Formula	Symmetry	System	Method	Remark	Result
HfSnS2Te2	P-3m1	+2% biaxial strain in the (0001) plane, other dimensions held	r2SCAN-L	-	mean density of states in a window of roughly ±0.2 eV centred on EF 0.163 states/eV per atom
C10H8Cl2CuI2N2	P-1	+1% uniaxial strain along [100]	HSEsol	-	net spin moment 0.04 μ_B/atom
LaRh2Ga2	P4/nmm	-	DFT (LDA)	-	mean density of states in a window of roughly ±0.2 eV centred on EF 0.526 states/eV per atom
rock-salt LaSb	-	-	AM05+SOC	-	mean density of states in a window of roughly ±0.2 eV centred on EF 0.166 states/eV per atom
Ca3Hg3As2Sb	P-62m	-	MACE-MPA-0 (machine-learned potential)	without LO-TO splitting	highest optical phonon frequency at Γ 141 cm⁻¹
Ba2AgIn4Al3	P-4m2	-	HSEsol	-	frequency of the lowest Γ-point optical mode (negative values denote imaginary frequencies) 26.73 cm⁻¹
Cu2CdHfSe4	I-42m	+1% uniaxial strain along [001]	DFT-HSE06	-	mean lateral strain ε_lat -0.394 %
V4Mo	R-3m	-	PBEsol+DMFT	-	max. long-lived d moment (PM state) 0.312 μ_B; largest instantaneous d-shell magnetic moment 1.906 μ_B; quasiparticle mass enhancement 1.298